- α-cristobalite SiO2(101) surface with 4.9 single silanol groups per nm², band of the C-H stretch of CH2 bonded to C and N (the lower in wavenumber of 2 such; one mode per cell) at the reacting site after the step O-H* + SiMe3(NEt2) → O-SiMe2(NEt2)* + CH4, lateral cell size 1.6 nm²: rev-vdW-DF2 (remark: such values missed their lab check in r2SCAN+rVV10; the product may have lower forms) harmonic vibrational wavenumber ν̃ 2896 1/cm
- otherwise H-saturated Si(110) surface, band of the Si-H stretch of SiH bonded to three Si (2 modes per cell) beside the reacting site before the step SiH2Cl2(g) → SiH2Cl* + Cl* (at two bonded surface atoms (bare Ge and bare Ge)), lateral cell size 1.3 nm²: rev-vdW-DF2 intensity-weighted band centre (harmonic) 2064 1/cm
- adsorbate-free Ge(100) with tilted dimers in a p(2×2) arrangement, band of the umbrella of CH3 bonded to N (mixed with the antisymmetric deformation of CH3 bonded to N; 8 modes per cell) at the reacting site after the step Hf(NMe2)4 → Hf(NMe2)3* + NMe2*, lateral cell size 1.3 nm²: DFT (PBEsol) (remark: another conformer than in r2SCAN+rVV10; the product may have lower forms) intensity-weighted band centre (harmonic) 1353 1/cm
- β-Si3N4(0001) with 6.0 NH2 and 6.0 NH per nm², band of the symmetric C-H stretch of CH3 bonded to C (6 modes per cell) at the reacting site after the step N-H* + Mo(NtBu)2(NMe2)2 → N-Mo(NtBu)2(NMe2)* + HNMe2, 1.5 nm² cell: rev-vdW-DF2 (remark: such values missed their lab check in r2SCAN+rVV10; the product may have lower forms) intensity-weighted band centre (harmonic) 2936 1/cm
- hydroxylated (001) face of monoclinic-phase HfO2 with bridge-bonded OH at an areal density of 7.6 nm⁻², gain peak (mostly the O-H stretch of OH bonded to two Hf; the higher in wavenumber of 2 such) in the infrared difference spectrum (after less before, reacting groups only, field normal to the surface, 20 cm-1 line width) of the step O-H* + O-MoO2Cl* → (O)2MoO2* + HCl (earlier: MoO2Cl2 binds at O-H and loses Cl as HCl), lateral cell size 1.1 nm²: r²SCAN+rVV10 (remark: such values missed their lab check in r2SCAN+rVV10; the product may have lower forms) harmonic vibrational wavenumber ν̃ 3850 1/cm
- bare Mo(110) surface, band of the skeletal bend at N bonded to two C and two Mo (mixed with the rock of CH3 bonded to N; the higher in wavenumber of 2 such; one mode per cell) at the reacting site after the step SiMe3(NMe2) → SiMe3* + NMe2*, lateral cell size 1.1 nm²: rev-vdW-DF2 (remark: such values missed their lab check in r2SCAN+rVV10; the product may have lower forms) harmonic vibrational wavenumber ν̃ 500 1/cm
- bare Ir(111), band of the bend of CH bonded to two C and Ir (mixed with the C-C stretch of CH bonded to two C and Ir; bend of CH bonded to two C and Ru; the 3rd highest in wavenumber of 5 such; 2 modes per cell) at the reacting site after the step RuCp2 → Ru(C5H5)* + C5H5*, 1.0 nm² cell: DFT (PBEsol) (remark: such values missed their lab check in r2SCAN+rVV10; the product may have lower forms) intensity-weighted band centre (harmonic) 1025 1/cm
- bare Ru(0001) surface, band of the antisymmetric Ru-N stretch of NH2 bonded to two Ru (2 modes per cell) at the reacting site after the step N2H4 → NH2* + NH2* (N2H4 dissociates at its N-N bond), lateral cell size 1.0 nm²: rev-vdW-DF2 (remark: such values missed their lab check in r2SCAN+rVV10; the product may have lower forms) intensity-weighted band centre (harmonic) 324 1/cm
- α-Al2O3 (R-3c), v_Al–N_O, charge -3, C1 symmetry, local vibrational mode: the only one: RPBE at r²SCAN's lattice (remark: its lab check passed, but had no case like this; may lie within the host's longitudinal optical band) ω_harm 927 1/cm
- alpha-GaN, v_N–P_N, charge +1, C1 symmetry, local vibrational mode: the highest of 3, in a phonon gap: PBEsol at r²SCAN's lattice (remark: its lab check passed, but had no case like this) ω_harm 462 1/cm